According to r2SCAN on HSE06 geometries, a complex of a missing boron atom and silicon on the boron site (v_B–Si_B) in hexagonal boron nitride (charge state -3, total spin S = 1/2, near-C1 symmetry, experimental lattice constants) has an integrated spin density summed over all B sites of 0.16 electrons, an integrated spin density summed over all N sites of 0.28 electrons and an integrated spin density summed over all Si sites of 0.55 electrons.